[r²SCAN] scandium-doped ZrO2 in the polar Pca2_1 phase, Sc on 6.25% of cation sites with compensating V_O on 1.56% of O sites, (001) film at +3% biaxial strain, one quasi-random Zr30Sc2O63 cell (remark: not checked against measurements): a-axis lattice constant = 5.434 Å, cell length b = 5.223 Å, lattice parameter c = 5.031 Å
[DD-RSH-CAM] cubic yttrium(III) oxide (space group Ia-3, No. 206), Pb substitutional on Y (Pb_{Y}), on the 8a site with 6 O neighbours at a mean 2.28 Å (remark: spin-orbit coupling matters here, and is left out; a charge may not be stable; the carriers may be the host's own; the host's gap may be too wide; this method missed its lab check): charge-state transition level (−/2−) referenced to the VBM = 6.39 eV, charge-state transition level (−/2−) under the CBM = 0.69 eV, charge-state transition level (2−/3−) referenced to the VBM = 6.55 eV, charge-state transition level (2−/3−) under the CBM = 0.53 eV
[ωB97M-V/SMD//B3LYP-D4] Si-N bond breaking by H2O (aqueous, Si3N4 cluster model Si(NH2)2(OH)-NHSiH3), 3 further explicit waters, in pure water, associative path (remark: this method missed its lab check): ΔG_RC relative to isolated reactants (T = 25 °C) = 25.5 kJ/mol, G_rel of the 1st TS (forming Si–O bond, 25 °C, zero at separated reactants) = 58.7 kJ/mol, ΔG(INT1, adduct) at 25 °C relative to separated reactants = 56.0 kJ/mol, Gibbs free energy change from the separated reactants to the second intermediate, an adduct, at 25 °C = -4.7 kJ/mol, Gibbs free energy of TS3 (H transfer) relative to the separated reactants at 25 °C = 32.0 kJ/mol, Gibbs free energy change for forming the third intermediate (adduct) from the isolated reactants at 25 °C = 30.7 kJ/mol
[r2SCAN+rVV10] W(110) with 3.5×10¹⁴ Cl/cm² on its terrace, etch step *WOCl2 + *Cl → WOCl3(g) (the W is an adatom, and takes Cl from the terrace), 1.13 nm² cell (remark: not checked against measurements; the open-shell product is less sure; the product is barely a minimum): desorption energy (E_des) of the gas-phase product = 5.18 eV
[r2SCAN+rVV10] cobalt-doped Hf0.5Zr0.5O2 in the polar Pca2_1 phase, Co on 6.25% of cation sites with compensating V_O on 3.12% of O sites, stress-free, one quasi-random Hf15Zr15Co2O62 cell, uniform polarization reversal through the tetragonal structure (remark: not checked against measurements; the tetragonal structure is distorted): ferroelectric switching barrier = 34.1 meV per formula unit, energy difference between the reversed and initial states at fixed dopant positions = 5.2 meV per formula unit, c-axis spontaneous polarization, half the polarization change on switching = 45.8 μC/cm2
[HISS] hydrogen interstitial defect in amorphous In-Ga-Zn oxide of metal composition In:Ga:Zn = 2:1:2, mean over sites (remark: a learned potential made the glass; not checked against measurements; in r2SCAN it would probably ionise first at some sites): minimum single-hop migration barrier of H among metal sites, q = -1 = 0.95 eV
[r2SCAN-D4//ωB97X-D3(BJ)] the gas-phase dissociative ionization e⁻ + IrCl2Br2 → IrClBr2 + Cl⁺ + 2 e⁻ (remark: not checked against measurements; a ground state's spin is unsure): thermochemical threshold E_th(0 K) = 15.46 eV
[harmonic transition-state theory on r2SCAN+rVV10//rev-vdW-DF2] the reaction Al(N(CH3)2)(CH3)* → Al(CH3)* + N(CH3)2* on Mo(321) (remark: the same calculation in rev-vdW-DF2 missed its lab check on barriers): lg(k_fwd/s⁻¹) at 200 °C = 11.6, lg(k_fwd/s⁻¹) at 300 °C = 11.9, lg(k_fwd/s⁻¹) at 400 °C = 12.1, 300 °C reverse rate constant per site at unit coverages, log10(k/s⁻¹) = 5.6
[r2SCAN+rVV10//rev-vdW-DF2] atomic F adsorbed on Si-terminated tetragonal MoSi2(112) precovered with 14.5 F per nm², 1.24 nm² cell (remark: the same calculation in rev-vdW-DF2 missed its lab check on clean surfaces; the surface itself rearranges; the layer has a lower arrangement that the search missed; may include a further rebuilding of the surface): adsorption energy E_ads (negative = bound) = -5.05 eV, adsorption energy relative to that on the clean surface (positive = destabilized) = 0.50 eV
[r2SCAN-D4//ωB97X-D3(BJ)] gas-phase dissociative electron attachment e⁻ + In(C5Me5) → In + C5Me5⁻ (remark: not checked against measurements): thermochemical threshold E_th(0 K) = 1.57 eV
[r²SCAN] amorphous In-Ga oxide (In:Ga = 2:1), O atom (bonded to 1 In and 2 Ga; to 2 In and 1 Ga without the defect; 2.04 Å from the defect) at an O vacancy (charge +2; the missing O was bonded to 1 In and 2 Ga; nearest metals Ga at 2.3 Å, Ga at 2.4 Å, In at 2.4 Å, Ga at 3.1 Å and Ga at 3.1 Å) (remark: such values missed their lab check; a learned potential made the glass; the structure isn't a minimum in HSE06; includes a lasting rearrangement of the glass): ¹⁷O quadrupolar coupling constant C_Q = 5.08 MHz, quadrupolar asymmetry = 0.68
[HSE06 on r2SCAN+rVV10 geometries] isolated slab with 6 metal-atom layers built from bulk antipolar Pbca HfO2 in the (100) orientation, indexed on a 10.0 × 5.2 × 5.0 Å cell, 1×2 cell, bare (remark: not checked against measurements): surface energy (mean of both faces) = 1.92 J/m^2, excess energy over the monoclinic bulk crystal (space group P21/c) = 584.0 meV per cation, E(parent bulk) − E(monoclinic P21/c bulk) = 57.8 meV per cation, abs. face-to-face vacuum-level offset = 0.01 eV
[PBEsol on rescaled r2SCAN geometries] nickel monoaluminide (space group Pm-3m, No. 221), unsupported (110) film with a thickness of 1.82 nm, made, 9 atomic layers, with 8.6 N atoms/nm² adsorbed in an ordered layer on the top face, 300 K, current along [001] (remark: not checked against measurements): ballistic electrical conductance per unit transverse length = 18.0 G₀/nm, ballistic electrical conductance divided by cross-section area = 0.764 ×10¹⁵ S/m², ballistic conductance per unit area relative to bulk = 0.768, electrical conductivity normalized to the bulk value for the same constant relaxation time = 0.560, ballistic conductance normalised by that of the bare film for the same transport direction = 0.762
[transition-state theory on r2SCAN+rVV10] Si(100)-(2×1), with one H on each dimer atom, carrying the product of MoO2Br2 → MoOBr2(H)* + O* (with what it took from the surface in brackets), reaction MoHOBr2* + H2 → MoH2Br2(OH)*, 1.18 nm² cell, gas at 10 Pa (remark: not checked against measurements; a higher saddle may lie on the way; with estimated vibrations): base-10 logarithm of the Arrhenius A factor for reaction from the adsorbed precursor state in s⁻¹ at 250 °C = 9.7, log10(k/s⁻¹) from the adsorbed state at 250 °C = -3.7
[HISS] interstitial O2 in amorphous In-Zn-O (In:Zn = 2:1), at a site beside a void where it rests at charge 0 as a triplet O2 molecule, with O bonded to no metal, and O bonded to no metal, Fermi level at the conduction band minimum, against O2 gas (remark: a learned potential made the glass; not checked against measurements, and a related check on crystals missed; without dispersion; one site in one model): E_f (q = 0) = 1.53 eV, E_f (q = -1) = 0.14 eV, E_f (q = -2) = -0.47 eV
[r²SCAN] IGZO (space group R3m, No. 160), Li substitutional on Ga (Li_{Ga}) (remark: this charge state isn't settled): Bader charge of the Li atom in charge state +1 = 0.89 e
[HSE06 on r2SCAN geometries] amorphous phase of In-Ga-Zn-O with 3:1:2 cation stoichiometry, Zn atom (bonded to 5 O; to 4 O without the defect; 3.56 Å from the defect) at an O vacancy holding two H (charge 0; as two H on metals; the missing O was bonded to 1 In, 1 Ga and 2 Zn; nearest metals Zn at 1.9 Å, Ga at 1.9 Å, Zn at 2.2 Å, In at 2.8 Å and Ga at 3.4 Å) (remark: such values missed their lab check; a learned potential made the glass; the sign means little, as η is near 1): ⁶⁷Zn C_Q = -17.4 MHz
[r2SCAN-D4//ωB97X-D3(BJ)] gas-phase dissociative electron attachment e⁻ + Me2S2 → CH3SSCH2 + H⁻, parent molecule: dimethyl disulfide (remark: not checked against measurements): thermochemical threshold E_th(0 K) = 3.15 eV
[DD-RSH-CAM] alpha-trisilicon tetranitride (space group P31c, No. 159), Li interstitial (Li_{i}): closest lithium–nitrogen distance, charge state +1 = 2.21 Å
[r2SCAN+rVV10] 8-formula-unit cell of brookite TiO2 with 3 Zr substituted for Ti, one quasi-random cell, stress-free, space group P1 (remark: not checked against measurements; the brookite cell is partly reconstructed; the brookite cell's phonons weren't tested): mean bond distance around Ti = 1.944 Å, ECN of Ti = 5.6, mean bond distance around Zr = 2.097 Å, ECN of Zr = 6
[ωB97M-V/SMD//B3LYP-D4] aqueous cleavage of the Si-O bond of Si(OH)3-OCH3 (a cluster model of deposited SiO2) by HF with H3O⁺, 3 further explicit waters, etchant at 1 mol/L, its parts already together, associative path (remark: this method missed its lab check): in vacuo electronic energy contribution to the free energy of activation at 25 °C = -50.3 kJ/mol, continuum solvation correction ΔΔG_solv to the free-energy barrier at 25 °C = 36.1 kJ/mol, zero-point correction to the Gibbs free energy barrier at 25 °C = 13.9 kJ/mol, ΔH‡_thermal (25 °C, excl. ZPE) = -2.7 kJ/mol, activation entropy term −TΔS‡ at 25 °C = 58.9 kJ/mol
[r²SCAN] Rh substituting for Ni in amorphous Ni55W45, mean over sites (remark: not checked against measurements; a learned potential made the glass): substitution energy relative to bulk Rh and bulk Ni = -0.08 eV
[a collision-limit estimate on r2SCAN-D4//PBE0-D3(BJ)] gas-phase reaction V(NHMe)4 → V(NHMe)3 + NHMe (remark: not checked against measurements): log₁₀ of the upper-bound high-pressure-limit rate coefficient in s⁻¹ at 200 °C = -14.3, log₁₀ of the upper-bound high-pressure-limit rate coefficient in s⁻¹ at 300 °C = -8.3, log₁₀ of the upper-bound high-pressure-limit rate coefficient in s⁻¹ at 400 °C = -4.1
[CCSD(T)//ωB97X-D3(BJ)] RuO(OH)2 → Ru(OH)2 + O (gas phase) (remark: not checked against measurements; some of this molecule's thresholds have a large triples correction; a ground state's spin is unsure): bond dissociation energy (BDE) at 0 K = 4.71 eV